First-principles data

Q: What does DFT (r2SCAN) give for the H-Al pair (H<sub>i</sub>–Al<sub>Si</sub>) in 4H-carborundum in #186 (4H polytype, charge 0, Cs symmetry, local vibrational mode: the 3rd highest of 4, mostly of atoms other than the defect's H and Al, in a phonon gap)?
A: The share of the mode's kinetic energy (on a nearby C) is 0.40, the share of the mode's kinetic energy (on a C 1.94 Å from the defect's Al) is 0.21, the share of the mode's kinetic energy (on a C 1.90 Å from the defect's Al, the higher in share of 2 such) is 0.05 and the share of the mode's kinetic energy (on a C 1.90 Å from the defect's Al, the lower in share of 2 such) is 0.04.

Task: estimate the DFT (r2SCAN) result for C on S's site next to Ti on Mo's site in 2H-MoS2 in P63/mmc (2H polytype, at the measured lattice, charge -1, Cs symmetry, local vibrational mode: the highest of 3).
Answer: share of the mode's kinetic energy (on the defect's C) 0.86, share of the mode's kinetic energy (on a Ti 2.04 Å from the defect's C) 0.07, share of the mode's kinetic energy (on a Mo 2.00 Å from the defect's C) 0.04 and angle of the motion from the c axis (for the defect's C) 79 degrees

Task: estimate the DFT (r2SCAN) result for the N-Mg pair (NO–MgSi) in α-quartz silicon(IV) oxide in #154 (charge +1, C1 symmetry, local vibrational mode: the only one, mainly a stretch of O-N).
Answer: share of the mode's kinetic energy (on the defect's N) 0.55, share of the mode's kinetic energy (on an O 1.26 Å from the defect's N) 0.43 and angle of the motion from the c axis (for the defect's N) 28 degrees

Q: What does DFT (r2SCAN) give for the O-As pair (O<sub>i</sub>–As<sub>Si</sub>) in diamond cubic elemental silicon in #227 (charge +1, Cs symmetry, local vibrational mode: the 2nd highest of 2, mostly of atoms other than the defect's O)?
A: The share of the mode's kinetic energy (on a Si 1.62 Å from the defect's O) is 0.47, the share of the mode's kinetic energy (on a Si 1.60 Å from the defect's O) is 0.46 and the share of the mode's kinetic energy (on the defect's O) is 0.04.

Task: estimate the DFT (r2SCAN) result for the H-F pair (H<sub>i</sub>–F<sub>O</sub>) in monoclinic zirconium(IV) oxide (charge 0, at a 3-fold site of O, C1 symmetry, local vibrational mode: the highest of 3).
Answer: share of the mode's kinetic energy (on the defect's H) 0.97

Q: What does DFT (r2SCAN) give for C substituting for O (CO) in monoclinic gallium sesquioxide (charge -1, at a 3-fold site of O, Cs symmetry, local vibrational mode: the highest of 2)?
A: The share of the mode's kinetic energy (on the defect's C) is 0.90 and the share of the mode's kinetic energy (on a Ga 1.90 Å from the defect's C) is 0.04.

Task: estimate the DFT (r2SCAN) result for Si on Hf's site in HfSiO4 in I41/amd (charge 0, Cs symmetry, local vibrational mode: the 4th highest of 4, mostly of atoms other than the defect's Si, in a phonon gap) (remark: the structure may be metastable in r2SCAN; may lie within the host's longitudinal optical band).
Answer: share of the mode's kinetic energy (on a nearby Si) 0.02

Q: What does DFT (r2SCAN) give for the O-C pair (O<sub>i</sub>–C<sub>Al</sub>) in corundum (aluminum(III) oxide) (charge +2, C1 symmetry, local vibrational mode: the highest of 5)?
A: The share of the mode's kinetic energy (on the defect's C) is 0.72, the share of the mode's kinetic energy (on an O 1.37 Å from the defect's C) is 0.13, the share of the mode's kinetic energy (on an O 1.40 Å from the defect's C) is 0.04, the share of the mode's kinetic energy (on the defect's O) is 0.02 and the angle of the motion from the c axis (for the defect's C) is 53 degrees.

Task: estimate the DFT (r2SCAN) result for the In-C pair (InHf–CO) in monoclinic hafnium(IV) oxide (charge +3, at a 3-fold site of O, C1 symmetry, local vibrational mode: the highest of 3) (remark: the structure may be metastable in r2SCAN).
Answer: share of the mode's kinetic energy (on the defect's C) 0.72, share of the mode's kinetic energy (on an O 1.40 Å from the defect's C) 0.17, share of the mode's kinetic energy (on an O 1.42 Å from the defect's C) 0.06 and share of the mode's kinetic energy (on an O 1.45 Å from the defect's C) 0.03

Task: estimate the DFT (r2SCAN) result for interstitial N (N<sub>i</sub>) in wurtzite gallium mononitride in #186 (charge 0, Cs symmetry, local vibrational mode: the 4th highest of 4, in a phonon gap).
Answer: share of the mode's kinetic energy (on the defect's N) 0.32, share of the mode's kinetic energy (on a nearby Ga) 0.13, share of the mode's kinetic energy (on a Ga 1.90 Å from the defect's N) 0.07, share of the mode's kinetic energy (on a Ga 1.89 Å from the defect's N) 0.05, share of the mode's kinetic energy (on an N 1.35 Å from the defect's N) 0.04 and angle of the motion from the c axis (for the defect's N) 24 degrees

Q: What does DFT (r2SCAN) give for the H-Li pair (H<sub>i</sub>–Li<sub>Zn</sub>) in wurtzite zinc monoxide in #186 (charge 0, C3v symmetry, local vibrational mode: the 5th highest of 5, 2-fold degenerate, in a phonon gap)?
A: The share of the mode's kinetic energy (on an O 1.88 Å from the defect's Li) is 0.14, the share of the mode's kinetic energy (on an O 1.87 Å from the defect's Li, the higher in share of 2 such) is 0.13, the share of the mode's kinetic energy (on an O 1.87 Å from the defect's Li, the lower in share of 2 such) is 0.12, the share of the mode's kinetic energy (on the defect's Li) is 0.08, the share of the mode's kinetic energy (on a Zn 2.61 Å from the defect's Li, the higher in share of 2 such) is 0.07 and the share of the mode's kinetic energy (on a Zn 2.60 Å from the defect's Li) is 0.06.

Task: estimate the DFT (r2SCAN) result for the H-Ti pair (H<sub>i</sub>–Ti<sub>Al</sub>) in wurtzite aluminium nitride in #186 (charge 0, Cs symmetry, local vibrational mode: the 3rd highest of 3).
Answer: share of the mode's kinetic energy (on the defect's H) 0.94 and angle of the motion from the c axis (for the defect's H) 16 degrees